DFT results

ZnTe (F-43m) with N on 6.25% of the Te sites (1.1×10²¹ cm⁻³) (periodic array of neutral dopants, at the undoped r2SCAN+rVV10 lattice, no spin-orbit coupling) was studied in LAK on r2SCAN geometries (remark: the same calculation in HSE06 missed its lab check), where its theoretical carrier-induced bandgap shift at matched hole density (undoped host, uniform neutralising background) equals 0.005 eV, its optical bandgap increase of the undoped host with as many holes in a homogeneous neutralizing background equals 0.458 eV, its conductivity effective mass of the undoped host with an equal hole concentration in jellium equals 0.552 m_0 and its unscreened plasmon energy of the undoped host at matched hole density in a homogeneous neutralizing background equals 1.67 eV. hexagonal wurtzite CdS (P6₃mc) containing 5.5×10²⁰ Ga per cm³ on Cd sites, 2.78% of them (periodic array of neutral dopants, at the undoped r2SCAN+rVV10 lattice, no spin-orbit coupling) was studied in LAK on r2SCAN geometries (remark: the same calculation in HSE06 missed its lab check), where its theoretical bandgap shift of the undoped host with the same number of added electrons and a uniform compensating background equals 0.000 eV, its absorption-edge blueshift for the pristine host with as many added electrons and a uniform compensating background equals 1.026 eV, its optical effective mass of the undoped host with the same number of electrons added in a jellium background equals 0.382 m_0 and its bare plasma energy of the jellium-doped host at the same electron density equals 1.41 eV. bulk BAs (F-43m) in which 1.56% of the arsenic sites are occupied by tellurium (impurity density 5.7×10²⁰ cm⁻³) (periodic array of neutral dopants, at the undoped r2SCAN lattice, no spin-orbit coupling) was studied in TASK on r2SCAN geometries (remark: the same calculation in HSE06 missed its lab check), where its theoretical bandgap shift of the undoped host with the same number of added electrons and a uniform compensating background equals -0.010 eV, its optical effective mass of the undoped host with the same number of electrons added in a jellium background equals 0.312 m_0 and its bare plasma energy of the jellium-doped host at the same electron density equals 1.59 eV. bulk BP (F-43m) in which 1.56% of the phosphorus sites are occupied by germanium (impurity density 6.7×10²⁰ cm⁻³) (periodic array of neutral dopants, at the undoped r2SCAN lattice, no spin-orbit coupling) was studied in LAK on r2SCAN geometries (remark: the same calculation in HSE06 missed its lab check), where its theoretical carrier-induced bandgap shift at matched hole density (undoped host, uniform neutralising background) equals 0.010 eV, its conductivity effective mass of the undoped host with an equal hole concentration in jellium equals 0.399 m_0 and its unscreened plasmon energy of the undoped host at matched hole density in a homogeneous neutralizing background equals 1.52 eV.